DFT results

When vacancy-mediated migration of Zn in TaN in P-6m2 (on the N sublattice, in a pair with one N vacancy) is calculated with RPBE on r2SCAN geometries (remark: not checked against measurements; may not be converged with the cell's size), the solute-vacancy binding energy (positive if they attract) is 0.82 eV.

When vacancy-mediated migration of La in W2C in P-31m (on the W sublattice, in a pair with one W vacancy) is calculated with optB86b-vdW on r2SCAN geometries (remark: not checked against measurements), the solute-vacancy binding energy (positive if they attract) is 2.32 eV.

We ran r2SCAN meta-GGA on vacancy-mediated migration of Ca in WC in P-6m2 (on the W sublattice, in a pair with one W vacancy) (remark: not checked against measurements; may not be converged with the cell's size) and found that its solute-vacancy binding energy (positive if they attract) is 1.45 eV.

We ran RPBE on r2SCAN geometries on vacancy-mediated migration of Co in Ni2Si in Pnma (Ni-site species + V_Ni pair, cell setting with b < a < c) (remark: not checked against measurements) and found that its solute-vacancy binding energy (positive if they attract) is 0.01 eV.

When K migration by the vacancy mechanism in Mo3Al in Pm-3n (on Mo's site, paired with a vacancy of Mo) is calculated with PBEsol on r2SCAN geometries (remark: not checked against measurements), the solute-vacancy binding energy (positive if they attract) is 2.51 eV.

When vacancy-mediated migration of Nb in Ni2Al3 in P-3m1 (on the Al sublattice, in a pair with one Al vacancy) is calculated with r2SCAN meta-GGA (remark: not checked against measurements; a structure wasn't relaxed in its final electronic state), the solute-vacancy binding energy (positive if they attract) is 0.41 eV.

We ran r2SCAN meta-GGA on vacancy-mediated migration of Co in PtAl2 in Fm-3m (on the Al sublattice, in a pair with one Al vacancy) (remark: not checked against measurements) and found that its solute-vacancy binding energy (positive if they attract) is 0.13 eV.

We ran optB86b-vdW on r2SCAN geometries on Ge migration by the vacancy mechanism in NbN in P-6m2 (on Nb's site, paired with a vacancy of Nb) (remark: not checked against measurements) and found that its solute-vacancy binding energy (positive if they attract) is 0.13 eV.

We ran RPBE on r2SCAN geometries on vacancy-mediated migration of Ge in MoN in Pnma (replacing molybdenum, paired with a molybdenum vacancy, with b < c < a) (remark: not checked against measurements; the perfect host can distort, which makes this less sure; a structure wasn't relaxed in its final electronic state) and found that its solute-vacancy binding energy (positive if they attract) is 0.84 eV.

When vacancy-mediated migration of Ru in RhSi in Pnma (Rh-site species + V_Rh pair, cell setting with b < a < c) is calculated with r2SCAN meta-GGA (remark: not checked against measurements), the solute-vacancy binding energy (positive if they attract) is 0.11 eV.

We ran r2SCAN meta-GGA on vacancy-mediated migration of Os in Ti2CN in I4_1/amd (ordered alloy, substitutional on the Ti site, paired with a Ti vacancy) (remark: not checked against measurements) and found that its solute-vacancy binding energy (positive if they attract) is 0.40 eV.

When vacancy-mediated migration of Sc in RuSi in Pm-3m (on the Si sublattice, in a pair with one Si vacancy) is calculated with r2SCAN meta-GGA (remark: not checked against measurements), the solute-vacancy binding energy (positive if they attract) is -0.12 eV.

We ran optB86b-vdW on r2SCAN geometries on vacancy-mediated migration of Cu in NbSi2 in P6_222 (on the Si sublattice, in a pair with one Si vacancy) (remark: not checked against measurements) and found that its solute-vacancy binding energy (positive if they attract) is -0.10 eV.

We ran RPBE on r2SCAN geometries on vacancy-mediated migration of Nb in Ru2Al3 in I4/mmm (starting from Nb_Ru + V_Ru, lowest-energy pair with Nb moved to the Al site) (remark: not checked against measurements; the host rearranges differently round the pair and the lone vacancy) and found that its solute-vacancy binding energy (positive if they attract) is 0.17 eV.

We ran optB86b-vdW on r2SCAN geometries on Sn migration by the vacancy mechanism in RhAl in Pm-3m (starting from Sn on Rh's site and a vacancy of Rh, whose lowest pair has Sn moved to Al's site) (remark: not checked against measurements; may not be converged with the cell's size; the host rearranges differently round the pair and the lone vacancy) and found that its solute-vacancy binding energy (positive if they attract) is 0.44 eV.

We ran PBEsol on r2SCAN geometries on vacancy-mediated migration of Fe in NbAl3 in I4/mmm (on the Al sublattice, in a pair with one Al vacancy) (remark: not checked against measurements) and found that its solute-vacancy binding energy (positive if they attract) is 0.01 eV.